Calculated properties

Q: What does PBE0-D3(BJ) give for the gas-phase reaction CoCp(CO)(NH3) → CoCp(CO) + NH3 (remark: a ground state's spin is unsure)?
A: The Co-N distance to the leaving ligand in the reactant is 2.185 Å, the total Wiberg-Mayer bond order to the leaving ligand is 0.24, the relaxed force constant of the bond that breaks is 58 N/m, the Bader charge on the leaving ligand in the reactant is 0.07 e and the electronic dissociation energy to unrelaxed fragments is 65 kJ/mol.

Q: What does PBE0-D3(BJ) give for the gas-phase reaction CoCp(CO)(NCMe) → CoCp(CO) + MeCN (NCMe: acetonitrile) (remark: a ground state's spin is unsure)?
A: The Co-N distance to the leaving ligand in the reactant is 1.818 Å, the total Wiberg-Mayer bond order to the leaving ligand is 0.50, the relaxed force constant of the bond that breaks is 227 N/m, the Bader charge on the leaving ligand in the reactant is -0.05 e and the electronic dissociation energy to unrelaxed fragments is 73 kJ/mol.

Task: estimate the PBE0-D3(BJ) result for the gas-phase reaction CoCp(CO)(NMe3) → CoCp(CO) + NMe3 (remark: a ground state's spin is unsure).
Answer: Co-N distance to the leaving ligand in the reactant 2.252 Å, total Wiberg-Mayer bond order to the leaving ligand 0.19, relaxed force constant of the bond that breaks 49 N/m, Bader charge on the leaving ligand in the reactant 0.07 e and electronic dissociation energy to unrelaxed fragments 74 kJ/mol

Task: estimate the PBE0-D3(BJ) result for the gas-phase reaction Co(triaz)2 → Co(triaz) + triaz (triaz: 1,3-diisopropyltriazenido) (remark: a ground state's spin is unsure).
Answer: Co-N distance to the leaving ligand in the reactant 2.014 Å, total Wiberg-Mayer bond order to the leaving ligand 0.73, Bader charge on the leaving ligand in the reactant -0.61 e and electronic dissociation energy to unrelaxed fragments 412 kJ/mol

Task: estimate the PBE0-D3(BJ) result for the gas-phase reaction Co(CO)2(NO)(NMe3) → Co(CO)2(NO) + NMe3.
Answer: Co-N distance to the leaving ligand in the reactant 2.117 Å, total Wiberg-Mayer bond order to the leaving ligand 0.19, relaxed force constant of the bond that breaks 96 N/m, Bader charge on the leaving ligand in the reactant 0.12 e and electronic dissociation energy to unrelaxed fragments 125 kJ/mol